Relaxed structures from a DFT study of an Al vacancy near the interface of SiO2 on the polar faces of Al0.25Ga0.75N

They can include metastable forms and reference structures, such as a clean host or a free molecule. Learned potentials proposed many of the starting structures, and made any amorphous part.

A periodic cell (Al39Ga118H12N150O146Si66, charge +3), relaxed in HSE06:
531
Lattice="11.0371 11.4701 0 -11.9201 11.4701 0 0.8757 -0.6175 24.9292" pbc="T T T"
N 2.244 8.834 0.32
N -2.982 7.173 0.476
N -9.177 8.834 0.455
Ga 4.088 9.348 0.469
N -3.489 18.678 0.536
N -6.855 11.054 0.591
N 4.631 11.151 0.596
N -2.082 4.15 0.679
N 3.265 5.694 0.678
N 0.153 6.44 0.675
N -6.054 7.927 0.689
N 5.377 7.872 0.707
N -2.53 15.638 0.696
N -5.688 16.342 0.718
N 5.793 16.365 0.741
N 2.844 17.198 0.73
N -0.303 17.922 0.725
N 1.029 3.378 0.847
N -0.724 9.56 0.844
N -3.695 10.312 0.844
N 1.439 11.878 0.849
N 7.747 10.282 0.915
N -10.035 11.875 0.879
N -1.552 12.61 0.93
N -4.696 13.365 0.876
N 6.785 13.382 0.887
N 3.68 14.183 0.95
N 0.584 14.871 0.858
N -1.163 21.016 0.88
N -1.113 1.118 0.952
N -7.788 14.156 0.963
Ga -3.452 5.407 1.235
Ga 1.921 7.005 1.198
Ga -1.193 7.704 1.207
Ga -7.382 9.295 1.215
Al 1.048 10.064 1.233
Ga -0.324 4.687 1.308
Ga -4.26 8.506 1.297
Al -10.418 10.058 1.29
Ga -5.129 11.545 1.346
Ga -8.169 12.307 1.316
Ga 3.28 12.35 1.288
Ga -0.78 16.174 1.346
Ga -3.921 16.868 1.255
Ga 1.466 18.513 1.269
Ga -1.65 19.178 1.259
Ga -2.452 2.398 1.406
Ga 2.783 3.957 1.433
Al 4.982 6.109 1.422
Ga 7.099 8.491 1.373
Al 9.493 10.84 1.441
Al -1.999 10.861 1.417
Ga 6.359 11.575 1.362
Al 0.143 13.131 1.444
Ga -2.915 13.867 1.404
Ga 2.331 15.466 1.419
Al 4.573 17.65 1.375
Al 0.597 1.641 1.46
Ga -6.013 14.633 1.511
Ga 5.461 14.656 1.497
N -3.437 5.452 3.233
N 4.965 6.012 3.225
N 1.981 6.995 3.212
N -1.192 7.717 3.199
N -4.308 8.478 3.25
N -7.366 9.224 3.221
N 1.14 9.987 3.168
N -1.694 19.202 3.24
N 0.664 21.45 3.212
N 0.635 1.631 3.323
N -0.306 4.677 3.263
N -2.029 10.803 3.296
N 9.462 10.797 3.321
N -5.134 11.54 3.299
N 6.383 11.61 3.316
N -8.184 12.316 3.291
N 3.285 12.344 3.276
N 0.204 13.112 3.312
N -0.756 16.166 3.294
N -3.895 16.93 3.255
N 4.565 17.695 3.277
N 1.517 18.493 3.26
N -2.473 2.421 3.352
N 2.78 3.97 3.369
N -2.933 13.876 3.351
N -5.984 14.63 3.424
N 5.468 14.692 3.413
N 2.356 15.489 3.356
N 7.028 8.53 3.48
Ga -0.746 9.502 3.845
Ga -1.123 1.139 3.936
Ga 1.03 3.421 3.94
Ga -2.076 4.23 3.923
Al -5.153 5.003 3.92
Al 3.315 5.719 3.875
Ga 0.136 6.44 3.855
Ga -2.965 7.222 3.889
Al -6.048 7.995 3.864
Ga -3.818 10.265 3.909
Ga -6.894 11.015 3.918
Ga -9.953 11.793 3.881
Ga 1.507 11.812 3.885
Ga -1.587 12.6 3.921
Ga -7.787 14.121 3.933
Ga 0.583 14.916 3.947
Ga -2.531 15.676 3.929
Al -5.634 16.433 3.891
Al 2.818 17.243 3.909
Ga -0.28 17.955 3.882
Al 1.953 20.233 3.888
Ga -1.116 20.968 3.881
Al 2.04 8.631 3.989
Ga 7.732 10.4 3.996
Ga -4.693 13.317 3.961
Ga 6.823 13.442 3.986
Ga 3.671 14.208 3.954
Ga -3.4 18.641 3.974
N 5.783 8.592 4.115
Ga 4.694 11.417 4.059
N 5.698 8.445 5.367
N 3.259 5.755 5.809
N 0.223 6.459 5.829
N -2.927 7.25 5.84
N -6.041 8.03 5.776
N 2.449 8.736 5.778
N -0.664 9.509 5.789
N -9.962 11.814 5.827
N 1.521 11.816 5.818
N -5.552 16.424 5.815
N 5.904 16.455 5.813
N 2.81 17.234 5.81
N 1.983 20.213 5.814
N -1.117 20.987 5.826
N 1.001 3.446 5.874
N -2.015 4.229 5.868
N -3.826 10.301 5.866
N 7.689 10.374 5.915
N -6.858 11.007 5.884
N 4.626 11.081 5.902
N -1.574 12.577 5.855
N 9.907 12.603 5.868
N -4.692 13.286 5.901
N 6.774 13.337 5.909
N -7.785 14.118 5.883
N 3.688 14.141 5.883
N 0.57 14.916 5.876
N -2.46 15.68 5.877
N -0.228 17.92 5.853
N -3.333 18.693 5.894
Al 1.952 6.951 6.445
Al 4.15 9.33 6.375
Ga -2.03 10.782 6.448
Al 1.512 18.46 6.429
Ga 0.646 1.623 6.486
Ga 2.773 3.91 6.457
Al -0.276 4.701 6.459
Ga -3.38 5.474 6.521
Ga -1.155 7.744 6.46
Ga -4.283 8.505 6.498
Ga 7.37 8.552 6.521
Al -7.314 9.255 6.455
Ga 1.051 10.07 6.484
Ga 9.516 10.816 6.489
Al -5.13 11.539 6.487
Al 6.388 11.607 6.544
Ga -8.199 12.301 6.483
Ga 3.237 12.373 6.523
Ga 0.183 13.106 6.481
Ga -2.911 13.858 6.462
Ga 8.578 13.89 6.474
Ga -5.988 14.591 6.487
Ga 5.473 14.687 6.504
Ga 2.346 15.454 6.467
Al -0.717 16.169 6.462
Ga 4.587 17.73 6.506
Ga -1.545 19.215 6.493
Ga 0.651 21.506 6.471
Ga 4.967 5.903 6.608
Ga -3.804 16.91 6.554
N -0.268 4.675 8.337
N 1.959 6.962 8.316
N 4.231 9.216 8.266
N -0.713 16.14 8.342
N 1.51 18.435 8.327
N 0.675 1.58 8.424
N 2.834 3.921 8.388
N -1.17 7.776 8.399
N 7.163 8.485 8.435
N -7.277 9.232 8.366
N -10.385 10.097 8.431
N 1.106 10.095 8.416
N -2.005 10.762 8.376
N 9.476 10.771 8.407
N -5.133 11.572 8.379
N 6.349 11.588 8.405
N -8.224 12.356 8.433
N 3.255 12.359 8.445
N 0.237 13.045 8.416
N -2.914 13.85 8.376
N 8.562 13.859 8.383
N -6.029 14.695 8.436
N 5.446 14.705 8.446
N 2.389 15.393 8.393
N -1.611 19.247 8.428
N -3.419 5.448 8.467
N -6.397 6.249 8.493
N 5.083 6.23 8.488
N -4.318 8.481 8.457
N -3.86 16.909 8.488
Ga 2.421 8.757 8.9
Al -7.779 14.139 8.948
Ga 1.967 20.232 8.932
Ga -2.038 4.175 9.027
Ga 0.137 6.467 8.952
Ga -3.79 10.279 9.005
Ga 7.699 10.295 9.025
Ga -6.893 11.04 9.031
Ga 4.59 11.045 9.028
Ga -1.585 12.565 8.981
Ga 9.897 12.581 8.998
Ga -4.682 13.367 9.029
Ga 6.794 13.404 9.048
Al 3.698 14.162 8.958
Ga 0.613 14.862 9.049
Ga -2.469 15.624 9.034
Ga 2.856 17.163 9.04
Ga -0.29 17.931 8.961
Ga 1.049 3.389 9.052
Ga 3.271 5.675 9.065
Ga -2.941 7.244 9.107
Al 5.457 8.008 9.131
Ga -0.676 9.537 9.094
Al -9.936 11.84 9.066
Al 1.539 11.846 9.075
Al 5.9 16.433 9.144
Ga -3.365 18.701 9.122
Ga -1.102 21.012 9.116
Al -6.032 8.011 9.153
Al -5.555 16.394 9.17
N 2.399 8.691 10.818
N -7.81 14.201 10.778
N 3.669 14.201 10.782
N -2.019 4.108 10.929
N 0.186 6.494 10.865
N -3.751 10.29 10.915
N 7.725 10.291 10.925
N -1.594 12.581 10.876
N 9.878 12.589 10.889
N -2.464 15.573 10.937
N -0.26 17.957 10.88
N 1.942 20.159 10.863
N 1.013 3.311 10.99
N 3.224 5.729 11.019
N -2.914 7.244 11.041
N -6.924 11.025 11.013
N 4.553 11.017 10.998
N -9.901 11.863 11.011
N 1.584 11.86 11.01
N -4.643 13.384 10.97
N 6.833 13.391 10.985
N 0.57 14.777 10.987
N 2.783 17.194 11.013
N -3.364 18.714 11.048
N -6.111 8.081 11.137
N 5.369 8.075 11.105
N -0.615 9.582 11.078
N -5.584 16.398 11.105
N 5.895 16.405 11.098
N -1.061 21.054 11.104
Al 1.9 6.965 11.196
Al 1.46 18.427 11.201
Ga -0.26 4.676 11.536
Ga -5.099 11.576 11.516
Ga 6.378 11.583 11.519
Ga -8.089 12.474 11.516
Ga 3.395 12.481 11.53
Ga -0.701 16.14 11.542
Al 0.57 1.536 11.571
Al 3.968 9.331 11.645
Ga -10.264 10.057 11.614
Ga 1.213 10.051 11.587
Ga -2.019 10.831 11.567
Ga 9.463 10.836 11.581
Al 0.128 13.006 11.568
Al -2.873 13.833 11.554
Al 8.605 13.846 11.565
Ga -6.077 14.542 11.591
Ga 5.396 14.56 11.59
Ga 2.77 3.886 11.659
Ga -3.297 5.411 11.665
Ga -1.124 7.742 11.748
Ga -4.237 8.542 11.68
Ga 7.244 8.541 11.685
Al -7.511 9.338 11.657
Ga 2.327 15.366 11.653
Ga -3.733 16.875 11.675
Ga 4.998 6.215 11.807
Ga 4.551 17.693 11.802
Ga -1.561 19.208 11.758
O 4.614 13.433 13.025
O -6.834 13.454 13.031
O 2.676 9.7 13.083
O -8.801 9.76 13.111
O 0.24 0.923 13.175
H 2.83 3.8 13.18
O -0.193 12.393 13.17
O -2.582 13.593 13.238
O 8.891 13.601 13.25
H 2.38 15.248 13.173
O -0.083 5.169 13.261
H -0.909 7.859 13.264
O -4.969 11.391 13.281
O 6.495 11.393 13.284
O -0.534 16.614 13.273
H -1.383 19.313 13.28
O -2.768 5.238 13.371
O -3.934 8.91 13.443
O 7.525 8.915 13.448
O -3.219 16.731 13.387
O 4.991 6.066 13.626
O 4.537 17.519 13.62
O -2.384 11.03 13.707
O 9.081 11.039 13.722
Si -3.972 10.4 14.032
Si 7.494 10.405 14.04
Si -1.606 12.539 13.953
Si 9.868 12.548 13.963
Si -1.387 5.24 14.195
Si -1.835 16.699 14.207
O 3.278 7.688 14.646
Si 4.744 13.737 14.642
O 2.811 19.164 14.594
Si -8.481 9.276 14.69
Si 2.989 9.263 14.679
Si -6.712 13.733 14.65
O -5.541 14.874 14.794
O 5.919 14.877 14.752
O -7.087 10.028 14.923
O 4.361 10.059 14.895
Si 3.679 17.829 14.949
Si 4.15 6.35 14.976
O -8.193 14.166 15.13
O 3.274 14.181 15.142
O -1.297 3.999 15.215
O 3.017 5.21 15.232
O -1.403 6.554 15.171
O -1.771 15.449 15.219
O 2.542 16.692 15.209
O -1.823 18.003 15.199
O -0.835 1.455 15.491
O -4.553 10.466 15.548
O -1.284 12.91 15.486
O 6.9 10.466 15.552
O -6.308 12.468 15.55
O 5.16 12.483 15.553
O 1.164 3.23 15.702
O 0.702 14.695 15.662
Si 2.701 3.733 15.823
O -9.594 9.538 15.831
O 1.843 9.535 15.781
Si 5.355 10.913 15.842
Si 2.228 15.22 15.805
O -3.752 5.589 15.866
Si -6.098 10.903 15.856
O -4.16 17.036 15.916
Si -0.402 2.949 16.018
Si -0.856 14.406 16.009
Si 6.656 15.547 16.047
Si -4.795 15.525 16.092
O -6.466 6.584 16.32
O 5.053 6.561 16.343
Si -2.561 6.662 16.277
Si -2.972 18.118 16.312
O 8.636 8.245 16.536
O -2.875 8.254 16.516
O -0.602 9.648 16.623
O 7.681 14.494 16.715
O -1.003 21.104 16.656
O -3.783 14.46 16.761
Si 0.923 9.376 17.125
O 5.455 15.743 17.119
O -5.989 15.726 17.171
Si 0.522 20.857 17.176
Si -2.042 9.382 17.343
O 4.863 10.562 17.331
O 3.01 3.769 17.384
Si 9.47 9.374 17.358
O -6.567 10.566 17.354
O 2.49 15.28 17.374
O -0.874 3.052 17.573
O -2.9 10.728 17.641
O 8.609 10.727 17.623
O -1.294 14.509 17.575
Si 5.117 17.235 17.646
Si 5.591 5.75 17.682
O -2.048 6.163 17.729
O -2.457 17.642 17.773
O 1.031 7.913 17.862
O 0.635 19.406 17.934
Si -2.434 2.967 18.057
Si -2.843 14.417 18.091
O -10.065 10.535 18.248
O 1.399 10.514 18.198
O -4.592 6.27 18.476
O 6.918 6.259 18.521
Si 3.127 4.598 18.741
O 4.381 5.629 18.738
Si 2.658 16.087 18.738
O 3.916 17.109 18.709
O -1.618 8.897 18.835
O 8.397 13.055 18.843
O 1.81 5.521 18.928
Si -3.085 5.767 18.908
Si -6.551 11.016 18.905
Si 4.918 11 18.881
Si 8.016 11.503 18.937
O -3.024 13.041 18.893
Si -3.49 17.228 18.948
O -2.051 20.38 18.864
Si -3.462 11.5 18.973
O 1.357 17.009 19.006
O -2.929 4.156 19.055
O 4.041 12.35 19.109
O -7.453 12.355 19.102
O -3.327 15.618 19.083
Si 1.341 7.038 19.216
O -5.034 11.423 19.194
O 6.446 11.363 19.153
Si 0.936 18.542 19.296
Si 1.208 11.09 19.711
O 3.37 3.426 19.813
O -7.033 9.732 19.792
O 4.434 9.714 19.771
Si -10.243 11.089 19.773
O 2.935 14.894 19.781
O 2.563 7.801 19.949
O 1.635 12.636 19.913
O 2.093 1.165 19.984
Si 3.112 13.318 20.034
O 2.172 19.271 20.032
Si -8.346 13.317 20.07
O 0.07 6.855 20.228
Si -1.541 9.823 20.169
Si 9.936 9.851 20.187
O -0.314 10.863 20.158
O 11.187 10.857 20.215
O -2.606 6.488 20.27
O -2.84 10.756 20.275
O 8.649 10.805 20.26
O -3.01 17.939 20.32
O -0.346 18.404 20.307
Si 3.22 9.091 20.644
Si -8.207 9.104 20.719
O -9.34 10.251 20.817
O 2.116 10.259 20.76
Si -1.312 7.106 21.02
Si -1.746 18.619 21.069
O -1.427 8.698 21.305
O -1.944 20.206 21.343
O -7.575 13.353 21.489
O 3.836 13.359 21.483
O 5.356 11.248 22.026
O -6.152 11.195 22.096
O 3.561 8.63 22.185
O -7.836 8.663 22.251
O -1.395 6.437 22.536
Si -6.68 12.617 22.584
Si 4.766 12.649 22.554
O -1.813 17.999 22.613
O 5.34 4.124 23.23
O 1.427 7.317 23.193
O -5.315 8.629 23.173
O -0.014 4.236 23.277
O 2.738 4.734 23.289
O 7.4 6.263 23.318
O 4.888 15.634 23.251
O -0.456 15.773 23.298
O 1.115 18.788 23.269
O -1.293 1.867 23.419
O -2.713 4.05 23.374
O -4.072 6.243 23.405
Si 2.557 8.397 23.441
O -5.467 13.369 23.366
O -1.739 13.408 23.396
O 5.966 13.387 23.366
O -3.146 15.611 23.4
O 2.304 16.174 23.374
O 1.539 0.86 23.529
O 4.718 6.548 23.48
Ga -5.454 10.368 23.521
Ga 6.09 10.527 23.463
O 1.094 12.395 23.53
O 4.25 18.07 23.543
Ga 1.156 5.555 23.63
O -2.732 8.329 23.562
O 8.569 8.327 23.594
O 5.857 8.706 23.568
O 1.927 9.892 23.625
O -3.712 10.905 23.582
O 7.827 10.907 23.59
Si 2.262 19.852 23.555
Si -2.519 6.746 23.658
O -9.474 9.858 23.697
O 10.351 10.276 23.746
O -1.136 10.355 23.652
O -7.798 12.134 23.739
O 3.687 12.08 23.707
Ga -4.902 15.131 23.718
Ga 6.564 15.184 23.711
Ga 0.745 17.053 23.687
Si -2.979 18.221 23.699
Si -1.284 3.424 23.788
Si 4.196 5.03 23.81
Si 6.162 7.148 23.843
Si -5.32 7.228 23.84
Si -1.722 14.953 23.803
Ga -0.195 0.553 23.896
Ga -0.659 12.08 23.87
Si 3.758 16.549 23.856
Si -2.613 9.852 24.002
Si -9.195 11.408 24.047
Si 2.25 11.428 24.011
Si 8.867 9.813 24.069
H 1.937 2.726 24.753
H 0.073 9.052 24.755
H -3.858 12.715 24.781
H 7.638 12.752 24.793
H 1.482 14.243 24.763
H -0.328 20.489 24.789
H -6.822 13.573 24.879
H 4.659 13.607 24.865
